Calculated properties

W at the symmetric (11-24)[1-100] tilt GB in Ru (hcp), on Ru sites, solute coverage 1.55 atoms/nm²; r2SCAN meta-GGA; nearest-neighbor W-Ru distance (shortest) 2.61 Å; Bader charge of the W solute 0.90 e; additional expansion perpendicular to the boundary plane vs. the clean boundary 0.01 Å